Simulation summary

orthorhombic LiV(HPO₄)₂ (P2₁2₁2) / PBEsol+U+V (each end's U and V by linear response) / mean voltage for removing all the Li, by PBEsol+U+V: 4.66 V